## a shorted capacitor of wurtzite Al0.67Sc0.33N (0001) on Pt(111) and under Pd(111), 8 cation planes thick, ordered alloy with zigzag chains of the rarer cation, fcc Pt and fcc Pd strained to fit the film, abrupt single-domain model, at the top electrode
LDA on r²SCAN+rVV10 geometries results
remark: the same calculation in r2SCAN+rVV10 missed its lab check; includes any change in the interface's bonding
change in electron Schottky barrier height on polarization reversal (P away from minus toward the electrode): 0.23 eV

## the reaction CHCCHCHCHCC* + O* → CCCHCHCHCC* + OH* on Rh(100)
r²SCAN+rVV10//rev-vdW-DF2 results
remark: not checked against measurements
energy change of the surface reaction, each species adsorbed on its own: 0.21 eV

## a free-standing (001) film of 6 cation layers cut from monoclinic (P21/c) ZrO2, 2×1 cell, bare, doped with 2 Al for Zr and 1 O vacancy per 54 Å² cell, dopants in the outermost cation layer
LDA on r²SCAN+rVV10 geometries results
remark: not checked against measurements
solution energy E_sol with respect to α-alumina and monoclinic ZrO2: 0.377 eV per Al
E_vac offset change vs. undoped film (dopant-side face − far face): 0.03 eV

## O-covered Ir(111) (0.25 ML, fcc sites, 2×2), C atom (bonded to 3 H and C; one of 3 alike) of intact adsorbed tBuOH, coverage 0.98 per nm²
PBEsol ΔSCF on r²SCAN+rVV10 geometries results
remark: not checked against measurements; the hole is probably overscreened in this small cell
core-level C 1s binding-energy shift (relative to C bonded to 3 H and C in gaseous tBuOH, after adding the adsorbate-free surface's work function): -0.38 eV

## bond-breaking step N$_{2}$H$_{4}$* → NH$_{2}$NH* + H* on oxygen-precovered ruthenium (0001), 5.9 O nm⁻², 1.02 nm² cell
rev-vdW-DF2 results
remark: not checked against measurements
energy change of the surface reaction, each species adsorbed on its own: -0.23 eV

## parallel bilayer of Bi2Se3 sliding from AbCaB CaBcA to AbCaB AbCaB stacking, sites lettered from the bottom, anions in capitals
r²SCAN+rVV10 results
lattice constant (fixed at the monolayer value): 4.127 Å

## monoclinic zirconium oxide, C-Nb pair (C(O)–Nb(Zr)), charge -2, spin 1/2, on the O site with 4 Zr at a mean 2.21 Å, about C1 symmetry, nucleus: Nb with 1 C at 2.02 Å and 6 O at 2.10 to 2.33 Å, part of the defect and with the most spin
r²SCAN on HSE06 geometries results
remark: transition-metal guests' couplings missed their lab check; much of the isotropic part may be the PAW potential's error; the PAW potential put a test molecule's isotropic part far off; the orbital term is left out, and may be large; in a test radical the isotropic part was over 25% off the all-electron value
A_iso(⁹³Nb): -292 MHz

## surface reaction BH3_ads → BH2_ads + H_ads on Mo(110) with 10.7 × 10¹⁴ cm⁻² of preadsorbed O, 1.12 nm² cell
harmonic transition-state theory on rev-vdW-DF2 results
remark: this method missed its lab check on clean surfaces' barriers; the layer rearranges into a higher form than its reference, and a lower one may exist; the layer rearranges into a lower form than its reference; the layer has a lower arrangement that the search missed
log10(k_rev/s⁻¹) at 300 °C, per site at unit coverages: 10.1